Calculated properties

## appearance of O⁺ from gaseous WO₂Br under electron impact (co-products: WOBr + 2 e⁻)
PBE0-D3(BJ)//ωB97X-D3(BJ) results
remark: not checked against measurements
Eth (thermochemical, 0 K): 20.75 eV